ZrMoTiSe₃Te₃ (space group Cm, no. 8)
functional: r2SCAN+rVV10
remark: doubtful: the cell and its end members may not have kept one structure
energy relative to the composition-weighted average of Mo₂TiSe₃Te₃ and Zr₂TiSe₃Te₃ in their Cm forms: 96.83 meV/atom